Computed values

Task: estimate the DFT (PBEsol) result for CsCl-type cobalt monosilicide.
Answer: average DOS within approximately ±0.2 eV of the Fermi level 0.877 states/eV per atom, Fermi-surface average of vF 2.536 10⁵ m/s, spin polarization around the Fermi energy -54.13 %, largest local magnetic moment (spin contribution) 0.521 μB and E − E(P213) 208.5 meV per atom

Q: What does DFT (PBE) give for SrHgPI (Pmm2)?
A: The lowest q = 0 optical phonon frequency ν_opt (minus sign if imaginary) is 37.76 cm^-1.

Task: estimate the DFT (LDA) result for orthorhombic Co3Cu2 (Immm, No. 71).
Answer: calculated Eg 0.0 eV

Task: estimate the DFT (PBEsol) result for rhombohedral LaCo3B4O12 (R32, No. 155) (+1% equibiaxial strain in (0001)).
Answer: E(ε) − E(0) 2.253 meV per atom and ⟨σ∥⟩ (tension positive) 4.169 GPa

Task: estimate the DFT (PBE) result for a freestanding sheet of BiSbSe3.
Answer: EA 5.0 eV

Task: estimate the PBEsol+U result for tetragonal Pb2BiNbO6 (P4/mmm, No. 123).
Answer: volume 15 Å3/atom

Task: estimate the PET-OMat-S (machine-learned potential) result for Na2MnNiO4 (I-4m2) (-0.8% biaxial strain in the (100) plane).
Answer: E(ε) − E(0) 0.829 meV per atom and ⟨σ∥⟩ (tension positive) -1.684 GPa

Task: estimate the WC result for tetragonal Na4MgAg (I422, No. 97).
Answer: average DOS within approximately ±0.2 eV of the Fermi level 0.416 states/eV per atom

Task: estimate the DFT (r2SCAN) result for tetragonal YAlN2 (I4_1/amd, No. 141).
Answer: volume 12 Å3/atom

Q: What does DFT (LDA) give for a freestanding sheet of Hf2N2IBr?
A: The calculated min. direct gap is 2.143 eV.

Task: estimate the HSE03 result for a freestanding sheet of Mo2Se3S.
Answer: calculated Eg 1.8 eV

Q: What does DFT (LDA) give for Cr4GaInC2 (P-6m2)?
A: The average DOS within approximately ±0.2 eV of the Fermi level is 0.904 states/eV per atom.

Q: What does rVV10 give for Ge2Sc2O5 (P-3m1)?
A: The calculated Eg is 1.1 eV.

Q: What does PET-OMat-S (machine-learned potential) give for monoclinic Ru2CoNiSi8 (Cm, No. 8)?
A: The lowest q = 0 optical phonon frequency ν_opt (minus sign if imaginary) is 101.2 cm^-1.

Task: estimate the DFT (PBEsol) result for tetragonal CdZn2S2Se (I-4m2, No. 119) (remark: without LO-TO splitting).
Answer: maximum zone-center phonon frequency (no LO-TO splitting) 307 cm^-1

Q: What does revPBE give for orthorhombic LiMnNbO4 (Imma, No. 74) (remark: not the ground state; doubtful)?
A: The E_f is -2.1 eV atom⁻¹.